First-principles data

| Compound | Space group | System | Method | Remark | Result |
|---|---|---|---|---|---|
| monoclinic zirconium oxide | - | tantalum-magnesium pair (Ta_Zr–Mg_Zr) | PBE0 | the host may rearrange around Mg_Zr–Ta_Zr(+1) | pairing energy (Mg_Zr (q = 0) + Ta_Zr (q = +1) ⇌ (Mg_Zr–Ta_Zr) (q = +1), positive if bound) 0.13 eV |
| Ba₂YAlO₅ | P2₁/c | (100) face, O termination above Ba, from the bulk band edges | DFT-HSE06 | - | EA 1.3 eV |
| Y2O3 | - | Cu migration by the interstitial mechanism, bixbyite, charge +1 | RPA+ on r²SCAN's orbitals | The test that the top is a first-order saddle didn't settle; this method missed its lab check | energy barrier for migration in three dimensions 0.70 eV |
| Nb₂S₉ | P-1 | (10-1) face, S termination above S, S, S, S, S and 2 S, from the bulk band edges | DFT-HSE06 | - | EA 3.6 eV |